Computed values

Crystal & Space group & System & Functional & Bader charge on N for defect charge state q = -1 [e] \\
\hline
cubic MgZn3Se4 & P-43m & substitutional nitrogen impurity at the selenium site (N_Se), chemically ordered alloy & r2SCAN meta-GGA & -1.67 \\
triclinic Ge4SeS3 & P-1 & substitutional nitrogen impurity at the selenium site (N_Se), chemically ordered alloy & r2SCAN+rVV10 & -1.56 \\